First-principles data

crystal; space group; theory; remark; top zone-centre optical mode [cm⁻¹]
CaTiH4; R-3m, rhombohedral; HISS; without LO-TO splitting; 1525
Pb3SnS3Te; Amm2, orthorhombic; PET-OMAD-S (machine-learned potential); without LO-TO splitting; 207
In5Ga2N7; R3m; SG4; without LO-TO splitting; 658
CsRbK2Ca4Bi4; I4mm; SevenNet-l3i5 (machine-learned potential); without LO-TO splitting; 196